{"formula": "aqueous conversion of [Zn(C7H4O3)(H2O)4] (octahedral, singlet, ligand bound by 1 carboxyl O and 1 phenolic O) to [Zn(C7H5O3)(OH)(H2O)3] (trigonal bipyramidal, singlet, ligand bound by 1 carboxyl O, protonated at phenolic O)", "case": "balanced by liquid water; ligand, in any protonation state: salicylate", "xc": "PBE0-D3(BJ)/SMD//B3LYP-D4 with no outer waters", "remark": "not checked against measurements", "standard free energy change ΔG° at 25 °C [kJ/mol]": 3.4}
{"formula": "the aqueous conversion of [Ce(C3H2O4)3(H2O)2]³⁻ (distorted square antiprismatic, doublet, ligand bound by 6 carboxyl O) to [Ce(C3H2O4)3(H2O)]³⁻ (capped trigonal prismatic, doublet, ligand bound by 6 carboxyl O)", "case": "balanced by liquid water; ligand, in any protonation state: malonate", "xc": "r²SCAN-D4/SMD//B3LYP-D4 with no outer waters", "remark": "not checked against measurements; Ce's f orbital was held fixed, which can move it by several kJ/mol", "standard free energy change ΔG° at 25 °C [kJ/mol]": 2.0}
{"formula": "aqueous conversion of [Hg(SO4)2(H2O)4]²⁻ (octahedral, singlet, ligand bound by 2 sulfuryl O) to [Hg(SO4)2(H2O)3]²⁻ (square pyramidal, singlet, ligand bound by 2 sulfuryl O)", "case": "balanced by liquid water; ligand, in any protonation state: sulfate", "xc": "PBE0-D3(BJ)/SMD//B3LYP-D4 with no outer waters", "remark": "not checked against measurements", "standard free energy change ΔG° at 25 °C [kJ/mol]": -12.6}
{"formula": "the aqueous conversion of [Ga(C7H4O3)(H2O)4]⁺ (octahedral, singlet, ligand bound by 1 carboxyl O and 1 phenolic O) to [Ga(C7H5O3)(OH)(H2O)4]⁺ (octahedral, singlet, ligand bound by 1 carboxyl O, protonated at phenolic O)", "case": "balanced by liquid water; ligand, in any protonation state: salicylate", "xc": "r²SCAN-D4/SMD//B3LYP-D4 with no outer waters", "remark": "not checked against measurements", "standard free energy change ΔG° at 25 °C [kJ/mol]": 18.4}
{"formula": "aqueous conversion of [CuF(H2O)5]²⁺ (octahedral, triplet) to [CuF(H2O)5]²⁺ (octahedral, singlet)", "xc": "PBE0-D3(BJ)/SMD//B3LYP-D4 with no outer waters", "remark": "not checked against measurements", "standard free energy change ΔG° at 25 °C [kJ/mol]": 73.8}
{"formula": "aqueous conversion of [Ru(C2H6NO)(C2H7NO)(H2O)2]²⁺ (octahedral, doublet, ligand bound by 1 alcohol O, 1 alcohol OH and 2 amine N, protonated at coordinated alcohol O) to [Ru(C2H6NO)(C2H7NO)(H2O)3]²⁺ (octahedral, doublet, ligand bound by 1 alcohol O and 2 amine N, protonated at alcohol O)", "case": "balanced by liquid water; ligand, in any protonation state: ethanolamine", "xc": "LC-ωPBE-D3(BJ)/SMD//B3LYP-D4 with no outer waters", "remark": "not checked against measurements", "standard free energy change ΔG° at 25 °C [kJ/mol]": 30.3}
{"formula": "aqueous conversion of [Bi(C2H4NO2)(OH)(H2O)3]⁺ (pentagonal pyramidal, singlet, ligand bound by 1 amine N and 1 carboxyl O) to [Bi(C2H4NO2)(OH)(H2O)]⁺ (seesaw, singlet, ligand bound by 1 amine N and 1 carboxyl O)", "case": "balanced by liquid water; ligand, in any protonation state: glycinate", "xc": "PBE0-D3(BJ)/SMD//B3LYP-D4 with no outer waters", "remark": "not checked against measurements", "standard free energy change ΔG° at 25 °C [kJ/mol]": -3.0}
{"formula": "aqueous conversion of [WCl(OH)4(H2O)]⁻ (octahedral, triplet) to [WOCl(OH)2(H2O)]⁻ (trigonal bipyramidal, singlet)", "case": "mass-balanced with liquid-phase water", "xc": "LC-ωPBE-D3(BJ)/SMD//B3LYP-D4 with no outer waters", "remark": "not checked against measurements", "standard free energy change ΔG° at 25 °C [kJ/mol]": 57.0}
{"formula": "aqueous conversion of [Zr(C2H3O3)(OH)(H2O)5]²⁺ (dodecahedral, singlet, ligand bound by 1 alcohol OH and 1 carboxyl O, protonated at coordinated alcohol O) to [Zr(C2H2O3)(H2O)6]²⁺ (dodecahedral, singlet, ligand bound by 1 alcohol O and 1 carboxyl O)", "case": "balanced by liquid water; ligand, in any protonation state: glycolate", "xc": "PBE0-D3(BJ)/SMD//B3LYP-D4 with no outer waters", "remark": "not checked against measurements", "standard free energy change ΔG° at 25 °C [kJ/mol]": -8.4}
{"formula": "aqueous conversion of [RuO2(C2O4)(H2O)] (trigonal bipyramidal, triplet, ligand bound by 2 carboxyl O) to [RuO(C2O4)(OH)2(H2O)] (octahedral, singlet, ligand bound by 2 carboxyl O)", "case": "balanced by liquid water; ligand, in any protonation state: oxalate", "xc": "ωB97M-V/SMD//B3LYP-D4 with no outer waters", "remark": "not checked against measurements", "standard free energy change ΔG° at 25 °C [kJ/mol]": 3.5}
{"formula": "aqueous conversion of [Ce(C3H2O4)2(H2O)4] (square antiprismatic, singlet, ligand bound by 4 carboxyl O) to [Ce(C3H2O4)2(H2O)5] (tricapped trigonal prismatic, singlet, ligand bound by 4 carboxyl O)", "case": "balanced by liquid water; ligand, in any protonation state: malonate", "xc": "LC-ωPBE-D3(BJ)/SMD//B3LYP-D4 with no outer waters", "remark": "not checked against measurements", "standard free energy change ΔG° at 25 °C [kJ/mol]": 23.1}
{"formula": "aqueous conversion of [CuBr2(H2O)3] (square pyramidal, doublet) to [CuBr2(H2O)2] (square planar, doublet)", "case": "mass-balanced with liquid-phase water", "xc": "ωB97M-V/SMD//B3LYP-D4 with no outer waters", "remark": "not checked against measurements", "standard free energy change ΔG° at 25 °C [kJ/mol]": 2.2}